Task: estimate the LDA result for HfZrS4 in P-3m1 (-1.6% biaxial strain in the (0001) plane).
Answer: volume 20 Å³/atom

Task: estimate the PET-MAD-S 1.6 (machine-learned potential) result for Ni6SbTe2 in I4mm (+2% biaxial strain in the (110) plane).
Answer: volume 15 Å³/atom